Calculated properties

According to DFT-r2SCAN, Zr12Sn2RuO28(AsO4) in I-42m, #121 has a formation energy from the elements of -3.11 eV/atom.
According to r²SCAN+rVV10, LiIn2AsTe2 in P-4m2, #115 has a bulk modulus B0 of 36 GPa.
At the DFT-r2SCAN level, YTa3O9 in P21/m, #11 shows a density ρ of 8.01 g/cm³, an energy above the convex hull of competing phases of 1 meV atom⁻¹ and an atomization energy per atom of 7.43 eV/atom.
At the DFT-r2SCAN level, 2H-WS2 shows a shear modulus of elasticity of 32 GPa and a Young's modulus (Y) of 77 GPa. When WS2 (P63/mmc) is measured, the Young's modulus is 302.4 GPa (monolayer).
At the r²SCANh level, AgIn8GaAl6O24 in P-6m2, #187 shows a volume of 11.1 Å³ per atom.
At the DFT-r2SCAN level, Mg9Te2Se5S2 in Pmn21 shows a calculated bandgap energy of 2.07 eV.
According to DFT-r2SCAN, PmAl3 in R-3m, #166 (elements: metals) has a formation energy E_f of the most favorable swap defect between two different elements of 3.24 eV.
According to DFT-r2SCAN, a (001)-oriented CeZr2N4 surface in C2/m, #12 has a surface formation energy of 1.34 J m-2.
At the DFT-r2SCAN level, Ti5Nb4Pt6B18 in P-6m2, #187 shows a bulk modulus B0 of 253 GPa.
According to DFT-r2SCAN, RbNbTe2 in P63/mmc has a density ρ of 6.06 g/cm³, an energy above the convex hull of competing phases of 108 meV atom⁻¹ and an atomization energy per atom of 3.69 eV/atom.
According to DFT-r2SCAN, Ta3AlN in Cmcm, #63 has a volume of 14.4 Å³ per atom.
At the B3LYP level, Ca15Sn16RuO48 in R3, #146 shows a calculated bandgap energy of 2.18 eV.
At the r²SCAN+rVV10 level, Mg3Sb2 in P-3m1, #164 shows a magnetic moment of 0.00 Bohr magnetons per atom.
According to r²SCAN+rVV10, Cs2HfO3 in Pnma, #62 has a bulk modulus B0 of 40 GPa.
At the r²SCAN+rVV10 level, NaHoGe2Te4 in P21/m, #11 shows a volume of 28.9 Å³ per atom.
At the DFT-r2SCAN level, Na4Al3Ge3HO12 in P-43n, #218 shows a bulk modulus B0 of 45 GPa.
According to r²SCAN+D3, Hf4Te5 in P63/mmc, #194 has a density ρ of 9.88 g/cm³, an energy above the convex hull of competing phases of 63 meV atom⁻¹ and a density of states at the Fermi level of 0.35 per eV per atom.
At the DFT-r2SCAN level, RbTa(PO4)2 in P-3, #147 shows a magnetic moment of 0.00 Bohr magnetons per atom.
At the DFT-r2SCAN level, a (111)-oriented quaternary Heusler TiFeCoAl surface (spin-paired calculation) (remark: may be polar) shows a surface formation energy of 3.41 J m-2.
At the DFT-r2SCAN level, delta-VO(PO4) shows a self-trapped hole level depth of 1.57 eV and an EST (hole) of 0.58 eV.
At the r²SCAN+rVV10 level, Zn2VO4F in Pmn21, #31 shows a magnetic moment of 0.00 Bohr magnetons per atom.
At the DFT-r2SCAN level, a (100)-oriented MgHfZr4N6 surface in Cmmm, #65 shows a surface formation energy of 1.55 J m-2.
According to r²SCAN+U, rhombohedral BiFeO3 has a formation energy from the elements of -1.53 eV/atom.
According to DFT-r2SCAN, a (111)-oriented Fe3CoAl4 surface in P4/mmm, #123 has an electron work function of 4.12 eV.
According to DFT-r2SCAN, NaCu3O4 in Pmmm, #47 has a density ρ of 5.36 g/cm³, an energy above the convex hull of competing phases of 7 meV atom⁻¹, an atomization energy per atom of 3.97 eV/atom and a density of states at the Fermi level of 0.25 per eV per atom.
At the r²SCAN+rVV10 level, Mg7Hg8TcSe8S8 in R3m, #160 shows a density ρ of 5.57 g/cm³, an energy above the convex hull of competing phases of 173 meV atom⁻¹ and an atomization energy per atom of 2.98 eV/atom.
At the DFT-r2SCAN level, a (10-10)-oriented Sc6As5Se surface in P-6m2, #187 (remark: on the As side of (10−10), with the saddle 0.31 eV below the gas) shows a r2SCAN activation energy for NH3 dissociation from the gas phase of 0.00 eV.
At the DFT-r2SCAN level, W3Mo in Fm-3m shows a volume of 15.8 Å³ per atom.
According to DFT-r2SCAN, the (001) surface of ZrTiGeSi3 in Pmma (remark: on (001), next to Ge) has a final-state energy for H2 dissociation onto adjacent sites (r2SCAN) of -0.08 eV.
At the DFT-r2SCAN level, AlGeTaO6 in Pbcn, #60 shows a bulk modulus B0 of 252 GPa.
According to r²SCAN, against HSE06's band edges, Be-site vanadium in BeSi2CN2 in I-4m2, #119 has a donor level below the CBM of 0.09 eV and a deepest-level depth for V of 1.29 eV.
According to DFT-r2SCAN, Ir3Te6S2 in R-3 has a shear modulus of elasticity of 54 GPa and a Young's modulus (Y) of 134 GPa.